Simulation summary

r2SCAN+rVV10 run on anti-K2NiF4-type Sr₄Sb₂O finished: enthalpy of formation = -1.84 eV/atom
DFT (r2SCAN) run on Cd₂₆CuSe₂₆Br [F-43m] finished: enthalpy of formation = -0.74 eV/atom